{"formula": "LiMgPdSn(110)", "sg": "F-43m, cubic", "case": "9.1 Å film", "xc": "r2SCAN meta-GGA", "mean nearest-neighbor separation [Å]": 2.716, "distance between the top and bottom atomic planes of the slab [Å]": 8.885, "min. internuclear distance [Å]": 2.592}
{"formula": "CaMgGa2", "sg": "Fm-3m", "xc": "r2SCAN meta-GGA", "heat of formation [eV atom⁻¹]": -0.34}
{"formula": "TiNiAg", "sg": "I4mm, tetragonal", "xc": "DFT (PBEsol)", "single-crystal elastic constant C13 [GPa]": 116.0, "single-crystal elastic constant C33 [GPa]": 216.4, "single-crystal elastic constant C44 [GPa]": 79.10, "Voigt-Reuss-Hill Poisson ratio ν_VRH": 0.334}
{"formula": "Pd6ZnIn5", "sg": "C2/m, monoclinic", "xc": "BEEF-vdW", "remark": "doubtful: it includes the strain energy of another functional's geometry", "heat of formation [eV atom⁻¹]": -0.46}
{"formula": "Hf3Co2Zn3", "sg": "P-62m, hexagonal", "xc": "r2SCAN meta-GGA", "V/N [Å³/atom]": 16.0}
{"formula": "ordered Hf0.5Ti0.5ZrO", "sg": "Pm, monoclinic", "xc": "HISS+SOC", "V/N [Å³/atom]": 14.7}
{"formula": "Mg2NiCu3", "sg": "R-3m, rhombohedral", "case": "Al_Mg defect, 1 in 8", "xc": "vdW-DF-cx", "remark": "doubtful: it includes the strain energy of another functional's geometry", "substitutional energy [eV]": -0.06}
{"formula": "Ti2CGe", "sg": "R-3m, rhombohedral", "case": "C_i⁰ defect, 28-atom cell, from the pure elements", "xc": "HSE06 hybrid DFT", "remark": "doubtful: it includes the strain energy of another functional's geometry", "defect formation energy [eV]": 1.53}
{"formula": "ordered Mg0.125Zn0.875S0.5Se0.5", "sg": "P3m1, trigonal", "case": "Li_i⁰ defect, 48-atom cell", "xc": "r2SCAN meta-GGA", "remark": "doubtful", "total spin moment ms of the cell [μB]": 0.000, "highest spin magnetic moment among all atomic sites [μB]": 0.000}
{"formula": "VMo(110)", "sg": "P4/nmm, tetragonal", "case": "10.8 Å film", "xc": "HSE06 hybrid DFT", "electron work function [eV]": 4.74}
{"formula": "silver chromium thiophosphate", "sg": "P2/c, monoclinic", "case": "Cd_Ag defect, 1 in 4", "xc": "DFT-LDA", "remark": "not the ground state", "total spin moment ms of the cell [μB]": 11, "highest spin magnetic moment among all atomic sites [μB]": 3.000}
{"formula": "barium metaniobate", "sg": "C2/m, monoclinic", "xc": "MACE-MPA-0 (machine-learned potential)", "Voigt–Reuss–Hill shear modulus [GPa]": 35.69, "Hill-averaged Young's modulus [GPa]": 92.62, "Voigt-Reuss-Hill Poisson ratio ν_VRH": 0.298, "longitudinal wave speed cL in a polycrystal [km/s]": 5.121, "isotropic aggregate VS [km/s]": 2.748, "Debye temperature from elastic constants [K]": 359.9}